Calculated properties

Ir4MgSc3 in R-3m
functional: r²SCAN
average Bader charge of Sc: 1.62 e
average Bader charge of Mg: 1.62 e
average Bader charge of Ir: -1.62 e

TaAgK2S4 in Fddd
functional: r2SCAN+rVV10
average Bader charge of K: 0.84 e
average Bader charge of Ag: 0.31 e
average Bader charge of Ta: 1.99 e
average Bader charge of S: -1.00 e